Simulation summary

1. orthorhombic Yb2ZrS4 (Cmmm): r²SCAN crystallographic density Dx 5.72 g/cm³, cohesion energy 5.30 eV/atom
2. Sc7Ni2Te2 (Imm2), no spin: r²SCAN bulk modulus B 78 GPa
3. monoclinic Y2Th2GeTe5 (P2/m): r²SCAN+rVV10 crystallographic density Dx 6.49 g/cm³, ΔE vs. competing phases 110 meV/atom, cohesion energy 5.16 eV/atom
4. LuAg (Pm-3m), element: H: r²SCAN average binding energy per inserted H atom 0.22 eV
5. SmAuGe (P63mc): PBE formation energy per atom -0.85 eV/atom
6. tetragonal ThAu2Si2 (I4/mmm), no spin: PBE volume 19.4 Å³/atom
7. orthorhombic sodium aluminum tetrafluoride (Cmcm): PBE formation energy per atom -3.31 eV/atom
8. tetragonal LaMnCuGe2 (I-4m2): r²SCAN crystallographic density Dx 7.06 g/cm³, ΔE vs. competing phases 20 meV/atom, cohesion energy 4.37 eV/atom, N(EF) 0.39 per eV per atom
9. α-copper diarsenate: r²SCAN average potential for lithium uptake down to 1.5 V 3.24 V, Li storage capacity down to 1.5 V 362 mAh/g, relative volume change upon reaction with lithium down to 1.5 V 26 %, capacity fraction attributable to Cu if fully reduced 76 %
10. cubic VMnRu2 (Fm-3m): PBE volume 13.5 Å³/atom
11. CsBr2F (P4/mmm): GW (G0W0@r²SCAN) calculated bandgap 4.61 eV
12. tetragonal CsBaCl3 (P4/mbm): r²SCAN+rVV10 volume 39.1 Å³/atom